{"compound": "tetragonal Sr3GeO5", "space_group": "P4/ncc, no. 130", "method": "r²SCAN", "mass density [g cm⁻³]": 4.96, "energy relative to the most stable decomposition products [meV per atom]": 6, "cohesive energy Ec [eV/atom]": 5.40}
{"compound": "trigonal Ta9Ir8AuGa2Ge7", "space_group": "P3m1, no. 156", "method": "r²SCAN", "r2SCAN-BTE phonon thermal conductivity at room temperature, maximised over all directions [W m⁻¹ K⁻¹]": 23.69}
{"compound": "Li8Cu3ZnGe4", "space_group": "P-43m", "method": "r²SCAN+rVV10", "shear modulus [GPa]": 48, "Young modulus [GPa]": 115}
{"compound": "CsMgAlF6", "space_group": "Imma", "method": "r²SCAN", "cell volume per atom [Å3/atom]": 14.1}
{"compound": "monoclinic (ClF2)(AsF6) (difluorochloronium hexafluoroarsenate)", "space_group": "C2/c, no. 15", "system": "(1 0 0)-oriented surface", "method": "r²SCAN+rVV10", "valence band maximum below the vacuum level [eV]": 9.69}
{"compound": "cubic NF3 (nitrogen trifluoride)", "space_group": "I-43m, no. 217", "method": "the Bethe-Salpeter equation for an X-ray absorption spectrum (on r²SCAN's bands)", "BSE-calculated cross-section σ at the first peak of the fluorine K-edge NEXAFS spectrum [Mb]": 4.81}
{"compound": "LiMg11HgAu5Al6O24", "space_group": "P-1", "method": "r²SCAN+rVV10", "calculated band gap Eg [eV]": 1.80}
{"compound": "hexagonal Ag4ZnAl3", "space_group": "P-6m2, no. 187", "method": "r²SCAN", "net magnetic moment μ [μ_B/atom]": 0.00}
{"compound": "orthorhombic Hf2B3", "space_group": "Cmcm, no. 63", "method": "r²SCAN+rVV10", "shear modulus [GPa]": 217, "Young modulus [GPa]": 497}
{"compound": "monoclinic MgCo2V2O8", "space_group": "C2/m, no. 12", "system": "temperature: 300", "method": "HSE", "remark": "without scattering by spins", "phonon thermal conductivity in the direction of highest conductivity at room temperature from HSE06 Boltzmann transport calculations [W m⁻¹ K⁻¹]": 6.38, "directionally averaged lattice thermal conductivity κL of the isotopically pure crystal at room temperature from the HSE06 phonon BTE [W m⁻¹ K⁻¹]": 5.71, "κ_lat (a axis, 300 K, HSE06 BTE) [W m⁻¹ K⁻¹]": 5.73, "κ_lat along the b axis at room temperature from the phonon Boltzmann equation in HSE06 [W m⁻¹ K⁻¹]": 5.00, "c-axis lattice thermal conductivity at room temperature from the Boltzmann transport equation with HSE06 [W m⁻¹ K⁻¹]": 6.25}
{"compound": "trigonal MgAs2O6", "space_group": "P-31m, no. 162", "method": "HSE", "calculated direct band gap [eV]": 5.62, "calculated energy gap including spin-orbit interaction [eV]": 5.47, "mass density [g cm⁻³]": 5.02, "energy relative to the most stable decomposition products [meV per atom]": -38}
{"compound": "TiNb4V3O10", "space_group": "C2/c", "method": "r²SCAN+U", "formation enthalpy [eV/atom]": -2.50}